Computed values

Within r²SCAN+rVV10, a free-standing (0001) film of 7 cation layers cut from wurtzite (P63mc) GaN (bare) (remark: not checked against measurements; includes the effect of the field from its faces' net charge) is found to have a surface excess stress per side of the slab, parallel to the 3.19 Å cell axis (negative if compressive) of -2.79 N/m, a surface excess stress per side of the slab, at right angles to the 3.19 Å cell axis (negative if compressive) of -2.76 N/m and an abs. excess shear stress (per face, along the 3.19 Å cell axis) of 0.03 N/m.